Simulation summary

crystal  space group  functional  calculated energy band gap [eV]
magnesium zinc oxide Mg2ZnO3  P21/m, #11  AK13  4.32